Relaxed structures from a DFT study of P on Si's site at the Si core of the Frank partial of vacancy type in SiC (P63mc)

They can include metastable forms and reference structures, such as a clean host or a free molecule. Learned potentials proposed many of the starting structures, and made any amorphous part.

The defect in the dipole's cell (C360PSi359, charge +1), relaxed in r2SCAN:
720
Lattice="15.9459 -19.0004 0.0069 16.0182 19.0004 0.1043 0 0 12.3107" pbc="T T T"
Si 19.473 -8.435 0.048
C 21.252 -8.996 0.052
C 14.196 -6.489 0.05
C 19.481 -6.545 0.071
Si 15.982 -5.93 0.068
Si 21.236 -5.867 0.074
C 16.032 -4.059 0.104
C 21.254 -3.997 0.094
C 10.71 -3.708 0.067
Si 17.793 -3.439 0.109
Si 12.549 -3.336 0.103
C 17.874 -1.564 0.148
C 8.989 2.863 0.12
Si 21.235 3.99 0.133
C 10.688 5.603 0.116
Si 7.117 5.745 0.066
C 21.276 5.844 0.112
C 16.009 5.93 0.123
Si 12.456 6.374 0.119
Si 17.766 6.575 0.115
C 7.126 7.653 0.064
C 12.467 8.252 0.097
C 17.768 8.465 0.091
Si 10.658 8.679 0.087
Si 15.989 9.079 0.091
C 10.662 10.562 0.065
C 12.694 -1.511 0.186
Si 10.982 -0.871 0.235
Si 16.131 -0.936 0.159
Si 21.361 -0.922 0.152
C 16.126 0.93 0.191
Si 14.388 1.55 0.207
Si 19.515 1.562 0.222
C 14.294 3.409 0.163
C 19.486 3.425 0.156
Si 10.733 3.744 0.154
Si 16.028 4.059 0.152
C 11.045 0.917 0.294
C 21.27 0.935 0.328
Si 9.224 1.023 0.398
Si 6.355 0.231 1.223
C 4.492 -0.357 1.345
C 7.999 -3.316 1.406
C 2.627 -2.901 1.444
Si 4.457 -2.305 1.417
Si 0.79 0.324 1.425
C 25.235 0.467 1.363
C 16.781 -16.753 1.469
C 18.616 -14.2 1.52
C 13.229 -14.04 1.501
Si 15.03 -13.488 1.513
Si 20.406 -13.518 1.548
C 15.039 -11.57 1.543
C 9.724 -11.105 1.518
Si 13.284 -10.824 1.536
C 7.944 -8.387 1.501
Si 11.513 -8.147 1.539
C 6.165 -5.673 1.476
Si 7.97 -5.222 1.462
Si 24.231 -1.116 1.539
C 30.891 -0.307 1.538
Si 27.19 0.529 1.487
C 6.349 2.285 1.479
Si 2.664 2.878 1.469
C 20.4 -11.588 1.574
Si 18.607 -10.996 1.562
C 18.598 -9.095 1.581
C 13.264 -8.932 1.555
C 23.924 -8.748 1.601
Si 16.83 -8.457 1.577
Si 22.118 -8.307 1.596
C 16.845 -6.567 1.604
C 22.118 -6.435 1.61
C 11.52 -6.266 1.557
Si 18.61 -5.938 1.613
Si 13.339 -5.832 1.592
Si 23.866 -5.713 1.6
C 18.648 -4.062 1.641
C 13.399 -3.983 1.638
C 23.846 -3.887 1.598
Si 15.182 -3.419 1.649
Si 20.396 -3.408 1.64
Si 9.817 -3.011 1.609
Si 25.504 -2.984 1.592
C 29.11 -2.935 1.567
C 27.36 2.517 1.565
Si 29.189 3.026 1.576
Si 8.038 3.306 1.632
Si 23.882 3.792 1.569
C 8.028 5.217 1.618
C 23.921 5.632 1.592
Si 25.748 5.999 1.6
Si 9.776 6.095 1.647
Si 20.41 6.512 1.643
C 9.796 7.98 1.628
Si 7.981 8.372 1.606
C 15.123 8.423 1.635
C 20.417 8.39 1.622
Si 23.992 8.725 1.609
Si 13.328 8.94 1.631
Si 18.653 9.08 1.625
C 13.319 10.84 1.608
C 18.641 10.977 1.606
Si 11.51 11.295 1.602
Si 22.201 11.418 1.602
Si 16.857 11.634 1.604
C 11.496 13.212 1.589
C 16.841 13.556 1.583
Si 13.218 14.085 1.581
Si 18.638 14.175 1.576
Si 14.973 16.753 1.555
C 15.28 -1.554 1.697
C 20.492 -1.541 1.68
Si 13.55 -0.916 1.724
Si 18.726 -0.939 1.691
C 18.69 0.928 1.747
Si 16.949 1.564 1.73
C 11.68 3.32 1.705
C 22.084 3.313 1.693
C 16.894 3.439 1.695
Si 13.409 3.989 1.697
Si 18.632 4.064 1.689
C 13.371 5.84 1.663
C 18.639 5.935 1.658
Si 15.123 6.537 1.658
C 9.952 -1.18 1.804
C 13.571 0.926 1.756
Si 11.829 1.506 1.808
P 22.154 1.519 1.841
C 8.766 -0.069 2.046
C 7.283 -0.558 2.61
Si 7.181 -2.509 2.9
Si 3.566 0.306 2.917
Si 24.566 1.264 2.879
C 14.039 -16.692 3.006
Si 15.875 -16.097 3.014
C 15.911 -14.173 3.047
Si 12.378 -13.302 3.045
Si 8.846 -7.848 3.04
C 8.832 -5.949 3.018
Si 5.312 -4.945 3.007
C 5.345 -3.002 2.967
C 1.717 -0.324 2.954
C 28.061 -0.271 3.044
C 3.585 2.237 2.999
Si 5.404 2.908 3.026
Si 17.713 -13.556 3.062
C 17.716 -11.636 3.093
C 12.377 -11.39 3.07
Si 15.942 -10.969 3.087
Si 21.264 -10.886 3.121
Si 10.634 -10.57 3.06
C 15.935 -9.073 3.109
C 21.252 -8.995 3.129
C 10.598 -8.68 3.07
Si 14.178 -8.366 3.101
Si 19.473 -8.434 3.126
Si 24.798 -8.043 3.141
C 14.197 -6.489 3.128
C 19.482 -6.544 3.149
C 24.8 -6.169 3.138
Si 15.982 -5.93 3.146
Si 10.661 -5.571 3.095
Si 26.523 -5.275 3.135
C 10.71 -3.708 3.145
Si 22.994 -3.318 3.136
C 26.495 -3.341 3.128
Si 28.162 -2.339 3.102
C 23.164 -1.405 3.11
Si 29.966 0.355 3.074
C 24.669 3.072 3.099
Si 26.55 3.317 3.115
C 5.382 4.871 3.079
C 26.588 5.235 3.137
Si 7.117 5.745 3.144
Si 23.072 6.331 3.142
C 7.126 7.654 3.142
C 23.075 8.202 3.146
C 10.662 10.562 3.143
C 21.303 10.847 3.143
C 15.974 10.982 3.147
Si 14.174 11.551 3.143
Si 19.537 11.588 3.141
C 14.147 13.493 3.123
C 19.528 13.508 3.119
Si 15.929 14.187 3.118
C 15.902 16.117 3.096
Si 17.728 16.751 3.084
Si 21.236 -5.866 3.152
C 16.032 -4.059 3.182
C 21.256 -3.994 3.17
Si 17.794 -3.438 3.187
Si 12.549 -3.336 3.181
C 17.876 -1.563 3.226
Si 16.132 -0.936 3.238
Si 21.367 -0.92 3.213
C 8.989 2.863 3.198
C 14.294 3.409 3.241
C 19.489 3.426 3.231
Si 10.733 3.744 3.232
Si 21.236 3.994 3.238
Si 16.029 4.058 3.231
C 10.688 5.603 3.194
C 21.277 5.845 3.179
C 16.01 5.93 3.201
Si 12.456 6.374 3.197
Si 17.767 6.575 3.194
C 12.467 8.252 3.175
C 17.768 8.465 3.169
Si 10.658 8.679 3.165
Si 21.32 8.959 3.156
Si 15.99 9.079 3.169
C 12.694 -1.511 3.264
Si 10.982 -0.871 3.313
C 16.128 0.93 3.271
C 21.297 0.941 3.313
Si 14.389 1.55 3.286
Si 19.527 1.562 3.284
C 11.045 0.917 3.372
Si 9.224 1.023 3.476
Si 6.355 0.231 4.3
C 4.492 -0.357 4.422
C 25.282 0.45 4.446
C 16.781 -16.753 4.547
Si 7.97 -5.222 4.539
C 7.999 -3.316 4.484
C 2.627 -2.901 4.521
Si 4.457 -2.305 4.495
Si 0.791 0.324 4.503
Si 2.665 2.878 4.546
C 18.616 -14.2 4.597
C 13.23 -14.039 4.578
Si 15.031 -13.487 4.59
Si 20.406 -13.518 4.625
C 15.039 -11.57 4.62
C 9.728 -11.1 4.596
Si 18.607 -10.996 4.639
Si 13.284 -10.823 4.614
C 13.264 -8.932 4.632
C 7.944 -8.386 4.579
Si 11.513 -8.147 4.616
C 11.52 -6.266 4.634
C 6.165 -5.673 4.554
C 29.11 -2.935 4.645
Si 24.237 -1.114 4.624
C 30.892 -0.306 4.616
Si 27.211 0.525 4.569
C 6.349 2.285 4.557
C 27.365 2.517 4.644
Si 14.974 16.754 4.633
C 20.4 -11.588 4.651
C 18.598 -9.095 4.658
C 23.924 -8.747 4.678
Si 16.83 -8.456 4.654
Si 22.118 -8.306 4.673
C 16.846 -6.566 4.681
C 22.118 -6.435 4.687
Si 18.611 -5.935 4.691
Si 13.34 -5.832 4.669
Si 23.866 -5.713 4.678
C 18.651 -4.058 4.718
C 13.399 -3.983 4.715
C 23.846 -3.888 4.674
Si 15.183 -3.419 4.727
Si 20.399 -3.399 4.715
Si 9.817 -3.011 4.687
Si 25.504 -2.985 4.67
Si 29.192 3.027 4.655
Si 8.038 3.306 4.71
Si 23.87 3.807 4.669
C 8.028 5.217 4.696
C 23.93 5.646 4.669
C 13.372 5.84 4.741
C 18.641 5.933 4.735
Si 25.752 6.005 4.683
Si 9.776 6.095 4.724
Si 15.123 6.537 4.736
Si 20.413 6.51 4.722
C 9.796 7.98 4.706
Si 7.981 8.373 4.683
C 15.123 8.422 4.712
C 20.418 8.39 4.698
Si 23.993 8.726 4.687
Si 13.328 8.94 4.709
Si 18.654 9.079 4.703
C 13.319 10.84 4.686
C 18.641 10.977 4.684
Si 11.51 11.295 4.68
Si 22.201 11.418 4.68
Si 16.857 11.634 4.682
C 11.496 13.212 4.667
C 16.841 13.556 4.661
Si 13.218 14.085 4.659
Si 18.638 14.175 4.654
C 15.28 -1.554 4.775
C 20.501 -1.527 4.75
Si 13.551 -0.916 4.801
Si 18.733 -0.936 4.766
C 13.571 0.926 4.835
C 18.712 0.93 4.819
Si 16.962 1.564 4.806
C 11.68 3.32 4.783
C 16.896 3.439 4.772
C 22.088 3.362 4.769
Si 13.409 3.989 4.775
Si 18.636 4.06 4.771
C 9.952 -1.18 4.881
Si 11.83 1.506 4.886
Si 22.185 1.523 4.95
C 8.766 -0.069 5.124
C 7.283 -0.558 5.688
Si 24.494 1.275 5.925
C 5.345 -3.002 6.045
Si 7.181 -2.509 5.977
C 1.717 -0.324 6.032
Si 3.566 0.306 5.995
C 14.04 -16.692 6.084
Si 15.875 -16.097 6.092
C 15.912 -14.172 6.124
Si 17.713 -13.555 6.14
Si 12.382 -13.296 6.123
C 12.381 -11.384 6.149
Si 10.637 -10.567 6.139
C 10.599 -8.677 6.148
Si 8.846 -7.847 6.118
C 8.833 -5.949 6.096
Si 5.312 -4.945 6.085
C 28.066 -0.271 6.125
C 3.585 2.237 6.077
Si 5.404 2.908 6.104
C 17.716 -11.636 6.17
Si 15.942 -10.969 6.164
Si 21.263 -10.885 6.199
C 15.935 -9.073 6.186
C 21.252 -8.995 6.207
Si 14.178 -8.366 6.178
Si 19.473 -8.434 6.204
Si 24.798 -8.043 6.218
C 14.197 -6.488 6.205
C 19.482 -6.544 6.226
C 24.8 -6.169 6.215
Si 15.982 -5.93 6.223
Si 21.235 -5.864 6.228
Si 10.661 -5.571 6.173
Si 26.523 -5.273 6.213
C 21.254 -3.992 6.247
C 10.71 -3.708 6.222
Si 22.994 -3.317 6.214
C 26.495 -3.34 6.207
Si 28.162 -2.338 6.18
C 23.162 -1.416 6.188
Si 29.967 0.356 6.154
C 24.696 3.093 6.176
Si 26.547 3.327 6.194
C 5.382 4.871 6.157
C 26.599 5.246 6.215
Si 7.117 5.745 6.222
Si 23.073 6.334 6.221
C 7.126 7.654 6.22
C 23.076 8.206 6.224
C 17.768 8.464 6.246
Si 10.658 8.679 6.242
Si 21.32 8.959 6.234
Si 15.99 9.079 6.246
C 10.662 10.562 6.221
C 21.303 10.848 6.221
C 15.974 10.981 6.225
Si 14.174 11.551 6.221
Si 19.537 11.589 6.219
C 14.147 13.493 6.201
C 19.528 13.508 6.197
Si 15.929 14.188 6.196
C 15.902 16.117 6.174
Si 17.728 16.751 6.162
C 16.034 -4.058 6.259
Si 17.796 -3.437 6.264
Si 12.55 -3.337 6.259
C 17.88 -1.562 6.302
C 12.694 -1.511 6.342
Si 16.136 -0.936 6.314
Si 21.365 -0.913 6.303
C 16.134 0.93 6.345
C 8.989 2.863 6.275
C 14.296 3.409 6.318
C 19.492 3.424 6.311
Si 10.733 3.744 6.31
Si 21.244 3.995 6.307
Si 16.031 4.058 6.309
C 10.688 5.603 6.272
C 16.011 5.93 6.279
C 21.275 5.852 6.263
Si 12.456 6.374 6.275
Si 17.768 6.574 6.271
C 12.467 8.252 6.252
Si 10.982 -0.871 6.391
C 11.046 0.917 6.45
C 21.284 0.918 6.442
Si 14.393 1.55 6.362
Si 19.543 1.556 6.373
Si 9.224 1.023 6.554
Si 6.355 0.231 7.378
C 4.492 -0.357 7.5
C 25.262 0.46 7.508
C 16.781 -16.753 7.625
C 6.164 -5.673 7.631
Si 7.97 -5.222 7.617
C 7.999 -3.317 7.561
C 2.627 -2.901 7.599
Si 4.457 -2.305 7.573
Si 0.79 0.324 7.581
Si 27.192 0.531 7.64
C 6.348 2.285 7.634
Si 2.664 2.878 7.624
C 18.616 -14.2 7.675
C 13.231 -14.037 7.656
Si 15.032 -13.487 7.668
Si 20.406 -13.518 7.703
C 15.04 -11.569 7.698
C 20.4 -11.588 7.729
C 9.73 -11.098 7.674
Si 18.607 -10.996 7.717
Si 13.286 -10.821 7.692
C 18.598 -9.095 7.736
C 13.265 -8.93 7.71
Si 16.829 -8.457 7.732
C 7.944 -8.385 7.657
Si 11.514 -8.146 7.694
C 11.52 -6.265 7.712
Si 13.34 -5.832 7.747
Si 25.501 -2.981 7.748
C 29.11 -2.934 7.724
Si 24.234 -1.108 7.698
C 30.892 -0.306 7.695
C 27.365 2.521 7.72
Si 29.189 3.028 7.732
Si 23.876 3.805 7.738
C 23.932 5.648 7.746
C 11.496 13.212 7.745
C 16.841 13.556 7.739
Si 13.218 14.085 7.737
Si 18.638 14.175 7.732
Si 14.973 16.754 7.711
C 23.924 -8.747 7.756
Si 22.117 -8.306 7.751
C 16.845 -6.566 7.759
C 22.117 -6.434 7.764
Si 18.61 -5.937 7.768
Si 23.866 -5.713 7.755
C 18.649 -4.061 7.796
C 13.4 -3.983 7.793
C 23.845 -3.889 7.752
Si 15.184 -3.418 7.804
Si 20.397 -3.403 7.796
Si 9.818 -3.011 7.765
C 20.496 -1.539 7.835
Si 18.734 -0.936 7.846
Si 8.038 3.306 7.788
C 22.092 3.36 7.846
Si 18.638 4.059 7.846
C 8.028 5.217 7.774
C 13.372 5.84 7.818
C 18.641 5.933 7.813
Si 25.754 6.007 7.759
Si 9.776 6.095 7.802
Si 15.124 6.537 7.813
Si 20.412 6.513 7.799
C 9.796 7.98 7.784
Si 7.981 8.373 7.761
C 15.123 8.422 7.79
C 20.417 8.393 7.777
Si 23.994 8.728 7.765
Si 13.328 8.94 7.787
Si 18.654 9.08 7.781
C 13.319 10.84 7.763
C 18.641 10.977 7.762
Si 11.51 11.295 7.757
Si 22.201 11.418 7.758
Si 16.857 11.634 7.759
C 15.282 -1.553 7.851
Si 13.552 -0.916 7.878
C 13.573 0.926 7.91
C 18.704 0.93 7.902
Si 16.962 1.563 7.885
C 11.681 3.32 7.861
C 16.897 3.439 7.851
Si 13.41 3.989 7.852
C 9.952 -1.18 7.959
Si 11.831 1.505 7.963
Si 22.172 1.517 8.036
C 8.766 -0.069 8.201
C 7.283 -0.559 8.766
Si 24.481 1.276 8.991
C 5.345 -3.002 9.123
Si 7.181 -2.509 9.055
C 1.716 -0.324 9.11
Si 3.566 0.306 9.072
C 14.039 -16.691 9.161
Si 15.874 -16.097 9.169
C 15.912 -14.172 9.202
Si 17.712 -13.555 9.217
Si 12.382 -13.295 9.2
C 17.716 -11.636 9.248
C 12.382 -11.383 9.226
Si 15.942 -10.969 9.242
Si 10.637 -10.566 9.216
C 10.599 -8.677 9.226
Si 8.847 -7.847 9.196
C 8.833 -5.949 9.174
Si 5.312 -4.946 9.163
C 28.057 -0.269 9.2
Si 29.962 0.356 9.231
C 3.585 2.237 9.155
Si 5.404 2.908 9.182
C 5.382 4.871 9.235
Si 17.728 16.751 9.24
Si 21.263 -10.885 9.277
C 15.935 -9.073 9.264
C 21.252 -8.995 9.284
Si 14.178 -8.366 9.256
Si 19.473 -8.435 9.281
Si 24.798 -8.043 9.296
C 14.196 -6.488 9.283
C 19.481 -6.545 9.304
C 24.799 -6.17 9.294
Si 15.982 -5.93 9.301
Si 21.235 -5.865 9.307
Si 10.661 -5.571 9.251
Si 26.522 -5.273 9.29
C 16.033 -4.059 9.337
C 21.253 -3.995 9.327
C 10.711 -3.708 9.3
Si 17.795 -3.438 9.342
Si 12.55 -3.336 9.336
Si 22.992 -3.318 9.291
C 26.494 -3.34 9.284
Si 28.159 -2.337 9.257
C 23.158 -1.419 9.266
C 24.697 3.094 9.253
Si 26.545 3.328 9.269
C 26.6 5.248 9.292
C 10.688 5.603 9.349
Si 7.117 5.745 9.299
C 21.276 5.852 9.34
Si 23.073 6.334 9.295
Si 17.768 6.574 9.348
C 7.126 7.654 9.298
C 23.076 8.206 9.302
C 12.467 8.252 9.33
C 17.768 8.465 9.324
Si 10.658 8.679 9.32
Si 21.321 8.959 9.312
Si 15.99 9.079 9.324
C 10.662 10.562 9.298
C 21.303 10.848 9.299
C 15.974 10.982 9.302
Si 14.174 11.551 9.298
Si 19.537 11.589 9.297
C 14.147 13.493 9.279
C 19.528 13.508 9.275
Si 15.929 14.188 9.274
C 15.902 16.117 9.252
C 17.878 -1.563 9.381
C 12.694 -1.511 9.419
Si 16.134 -0.936 9.392
Si 21.362 -0.915 9.382
C 16.131 0.93 9.424
Si 14.391 1.55 9.44
C 8.989 2.863 9.353
C 14.295 3.409 9.396
C 19.492 3.423 9.389
Si 10.734 3.744 9.387
Si 21.245 3.995 9.377
Si 16.03 4.058 9.385
C 16.01 5.93 9.356
Si 12.456 6.374 9.352
Si 10.982 -0.871 9.468
C 11.046 0.917 9.527
C 21.278 0.916 9.541
Si 19.539 1.555 9.453
Si 9.224 1.023 9.631
Si 6.355 0.231 10.456
C 7.999 -3.316 10.639
C 4.492 -0.357 10.578
C 25.254 0.461 10.587
C 16.78 -16.753 10.702
C 13.231 -14.038 10.734
Si 15.031 -13.487 10.746
C 7.944 -8.386 10.735
C 6.165 -5.673 10.709
Si 7.97 -5.222 10.695
C 2.627 -2.901 10.677
Si 4.457 -2.305 10.65
Si 0.789 0.324 10.659
Si 27.185 0.532 10.715
C 6.349 2.285 10.712
Si 2.664 2.878 10.702
C 18.616 -14.2 10.753
Si 20.405 -13.518 10.781
C 15.04 -11.57 10.775
C 20.4 -11.588 10.807
C 9.729 -11.098 10.751
Si 18.607 -10.996 10.794
Si 13.285 -10.822 10.769
C 18.598 -9.095 10.814
C 13.265 -8.931 10.788
C 23.924 -8.748 10.834
Si 16.829 -8.457 10.81
Si 22.118 -8.307 10.828
Si 11.513 -8.147 10.772
C 16.845 -6.566 10.837
C 22.118 -6.436 10.842
C 11.52 -6.265 10.79
Si 18.61 -5.937 10.846
Si 13.339 -5.832 10.825
Si 23.865 -5.713 10.833
C 23.845 -3.89 10.831
Si 9.818 -3.011 10.842
Si 25.5 -2.982 10.825
C 29.109 -2.934 10.801
Si 24.232 -1.109 10.771
C 30.888 -0.306 10.772
C 27.363 2.521 10.798
Si 29.188 3.027 10.809
Si 23.879 3.806 10.81
C 23.932 5.648 10.823
Si 25.754 6.007 10.834
Si 7.981 8.372 10.839
Si 23.994 8.726 10.842
C 13.319 10.84 10.841
C 18.641 10.977 10.84
Si 11.51 11.295 10.835
Si 22.202 11.418 10.835
Si 16.857 11.634 10.837
C 11.496 13.212 10.822
C 16.841 13.556 10.816
Si 13.218 14.085 10.814
Si 18.638 14.175 10.809
Si 14.972 16.754 10.788
C 18.648 -4.061 10.875
C 13.399 -3.983 10.871
Si 15.183 -3.419 10.881
Si 20.397 -3.403 10.875
C 15.28 -1.554 10.929
C 20.494 -1.535 10.918
Si 18.73 -0.938 10.925
Si 8.038 3.306 10.865
C 11.68 3.32 10.938
C 16.895 3.439 10.928
C 22.092 3.361 10.923
Si 13.409 3.989 10.929
Si 18.634 4.061 10.919
C 8.028 5.217 10.851
C 13.371 5.84 10.896
C 18.64 5.933 10.891
Si 9.776 6.095 10.88
Si 15.123 6.537 10.891
Si 20.412 6.51 10.876
C 9.796 7.98 10.861
C 15.123 8.423 10.867
C 20.418 8.39 10.856
Si 13.328 8.94 10.864
Si 18.654 9.079 10.859
C 9.952 -1.18 11.036
Si 13.551 -0.916 10.956
C 13.571 0.926 10.988
C 18.7 0.928 10.983
Si 11.829 1.506 11.04
Si 16.956 1.564 10.963
Si 22.174 1.521 11.111
C 8.766 -0.069 11.279
C 7.283 -0.558 11.843
Si 7.181 -2.509 12.133
Si 3.566 0.306 12.15
Si 24.471 1.276 12.068
C 14.037 -16.692 12.239
Si 15.874 -16.097 12.247
Si 5.313 -4.946 12.24
C 5.346 -3.002 12.2
C 1.717 -0.325 12.187
C 3.585 2.237 12.232
C 15.911 -14.173 12.28
Si 17.712 -13.556 12.295
Si 12.381 -13.297 12.277
C 17.715 -11.636 12.326
C 12.38 -11.385 12.303
Si 15.941 -10.969 12.32
Si 10.635 -10.569 12.294
C 15.935 -9.074 12.342
C 10.599 -8.679 12.305
Si 14.178 -8.367 12.334
Si 8.846 -7.847 12.274
C 8.833 -5.949 12.252
Si 10.661 -5.571 12.328
Si 28.158 -2.339 12.335
C 23.156 -1.415 12.344
C 28.048 -0.271 12.278
Si 29.961 0.356 12.309
Si 5.404 2.908 12.259
C 24.696 3.09 12.329
Si 26.545 3.326 12.343
C 5.382 4.871 12.312
C 15.902 16.117 12.329
Si 17.728 16.751 12.317
Si 21.264 -10.886 12.354
Si 24.797 -8.043 12.374
C 24.799 -6.17 12.372
Si 26.522 -5.274 12.367
Si 22.992 -3.32 12.367
C 26.494 -3.341 12.361
C 26.598 5.245 12.37
Si 23.072 6.33 12.372
C 23.075 8.201 12.38
Si 21.32 8.959 12.39
C 21.304 10.847 12.377
C 15.974 10.982 12.38
Si 14.174 11.551 12.376
Si 19.537 11.588 12.374
C 14.147 13.493 12.356
C 19.528 13.508 12.353
Si 15.929 14.187 12.351
